Calculated properties

| compound | symmetry | case | functional | remark | result |
|---|---|---|---|---|---|
| H-covered Si$_{0.5}$Ge$_{0.5}$(100) surface (2×1, 1 H on each dimer atom) | - | etch step (*Ge)(*Si)(*SiH)Ge(OH) + H2O(g) → (*Si)(*SiH)Ge(OH)2 + *GeH (H2O breaking the Ge-Ge back bond), at the Ge that starts bonded to O at 1.81, Si at 2.40, Si at 2.47 and Ge at 2.45 Å, whose 2.45 Å bond breaks, 1.22 nm² cell | rev-vdW-DF2//r2SCAN+rVV10 | r2SCAN+rVV10 missed its lab check on barriers; one random arrangement of the alloy | activation energy E$_{a}$ with respect to the adsorbed reactant state 1.72 eV; relative TS energy (separated reactants = 0) 1.26 eV; reverse barrier height 0.69 eV |
| 4H-SiC | - | Cl–Sc defect pair (Cl$_{\mathrm{C}}$–Sc$_{\mathrm{Si}}$), 4H polytype, charge -1, spin 1/2, on the hexagonal site of C and the quasi-cubic site of Si, about C1 symmetry, nucleus: C with 4 Si at 1.88 to 1.89 Å, 4.38 Å from the atom with the most spin | PBEsol on HSE06 geometries | - | isotropic ¹³C hyperfine coupling constant 22.7 MHz; dipolar part of the ¹³C hyperfine interaction, (A∥ − A$_{iso}$)/2 1.23 MHz; Voronoi spin population of the atom 0.014 electrons |
| amorphous SiO2 with 4.1 OH per nm² | - | band of the wag of CH2 bonded to C and N (mixed with the umbrella of CH3 bonded to C; 2 modes per cell) at the reacting site after the step O-H* + SiMe3(NEt2) → O-SiMe2(NEt2)* + CH4, 1.5 nm² cell | rev-vdW-DF2 | not checked against measurements; one small patch, and a learned potential made the glass; the product may have lower forms | infrared intensity I$_{⊥}$ (per cell, field perpendicular to the surface plane) 7.6 km/mol |
| InN | P6$_{3}$mc | wurtzite structure, in shear on (0001) along [1-100], other stresses relaxed | DFT-PBEsol | the same calculation in r2SCAN missed its lab check | ideal shear strength τ$_{max}$ (first peak of true stress vs. strain) 9.99 GPa |
| HF-assisted H$_{2}$O$_{2}$ oxidation of the Si–H bond in Si(SiH$_{3}$)F$_{2}$-H in water (Si cluster model) | - | 3 further explicit waters, etchant at 1 mol/L, its parts already together, multistep oxidation | DLPNO-CCSD(T)/CBS//B3LYP-D4 plus ωB97M-V/SMD solvation | this method missed its lab check | activation free energy at 25 °C (largest rise from the reactants or any earlier minimum) 87.3 kJ mol⁻¹; log10 of the reaction rate per bond in 1/s from the Eyring equation at 25 °C with the preassociated etchant complex at 1 M -2.5 |
| In-Ga-Zn oxide (amorphous, 1:1:4 metal atomic ratio) | - | O atom (bonded to 4 Zn; 2.80 Å from the defect) at an O vacancy holding one H (charge +1; as H on metal; the missing O was bonded to 1 In, 1 Ga and 2 Zn; nearest metals Ga at 1.8 Å, Zn at 2.0 Å, In at 2.5 Å, Zn at 2.6 Å and Ga at 3.2 Å) | DFT-r2SCAN | such values missed their lab check; a learned potential made the glass | C_Q (e²qQ/h) of ¹⁷O 3.03 MHz; electric-field-gradient (EFG) asymmetry η 0.45 |
| amorphous In-Ga mixed oxide with a molar In-to-Ga ratio of 1:5 | - | O atom (neighbours Ga at 1.84 Å (which has 4 O), Ga at 1.86 Å (4 O), In at 2.15 Å (5 O)), defect-free, quenched sample 6, 1 eV broadening, energy scale calibrated to ZnO's measured peak | r2SCAN with half a core hole | not checked against measurements; a learned potential made the glass | O K-edge absorption intensity at the top of peak 1 of 2 (as a cross section) 1.17 Mb; oxygen K-edge photoabsorption cross section at peak 2 of 2 1.10 Mb |
| HCOOH* → HCOO* + H* on Ir(111) at a MeCp precoverage of 1.9 nm⁻² | - | 1.61 nm² cell | r2SCAN+rVV10//rev-vdW-DF2 | the same calculation in rev-vdW-DF2 missed its lab check on clean surfaces' barriers; any barrier to entering the layer is left out | transition-state energy relative to the gas-phase reactant -0.64 eV |
| bixbyite Y$_{2}$O$_{3}$ | - | N–vacancy defect pair (N$_{\mathrm{O}}$–V$_{\mathrm{Y}}$), charge -1, spin 1/2, on the Y site with 6 O at a mean 2.28 Å, about C1 symmetry, nucleus: O with 1 N at 1.38 Å and 2 Y at 2.37 to 2.44 Å, 1.38 Å from the atom with the most spin | DFT-HSE06 | this charge is never the stable one | ¹⁷O principal hyperfine coupling constant (smallest in magnitude) 11.4 MHz; ¹⁷O A-tensor eigenvalue of intermediate magnitude 14.4 MHz; oxygen-17 hyperfine interaction tensor eigenvalue farthest from zero -98.3 MHz; core-polarisation term of the isotropic ¹⁷O HFCC 29.7 MHz |
| In-Ga-Zn oxide (amorphous, 1:3:6 metal atomic ratio) | - | O atom (neighbours Ga at 1.84 Å (which has 4 O), Zn at 1.94 Å (4 O), Zn at 1.98 Å (3 O), Zn at 2.30 Å (4 O); 2.55 Å from the defect) at interstitial H (charge -1; as H on metal; nearest metals Zn at 1.7 Å, Zn at 1.7 Å, Ga at 2.9 Å, Zn at 3.1 Å and Ga at 3.4 Å) | LAK on r2SCAN geometries | such values missed their lab check; a learned potential made the glass; usually not the lowest form at this charge | C_Q (e²qQ/h) of ¹⁷O -3.00 MHz; electric-field-gradient (EFG) asymmetry η 0.84 |
| *CHCCHCHCC + *O → *CCCHCHCC + *OH on Rh(100) | - | - | RPBE//rev-vdW-DF2 | - | activation barrier from reactants adsorbed at infinite separation 1.29 eV |
| amorphous In-Zn mixed oxide with a molar In-to-Zn ratio of 5:1 | - | O atom (of a hydroxyl; neighbours In at 2.18 Å (which has 6 O), In at 2.19 Å (5 O), In at 2.32 Å (6 O); H at 0.983 Å; 0.98 Å from the defect) at interstitial H (charge +1; as a hydroxyl; nearest metals Zn at 2.3 Å, In at 2.4 Å, In at 2.4 Å, In at 2.6 Å and In at 3.7 Å) | DFT-r2SCAN | such values missed their lab check; a learned potential made the glass | C_Q (e²qQ/h) of ¹⁷O -4.44 MHz; electric-field-gradient (EFG) asymmetry η 0.56 |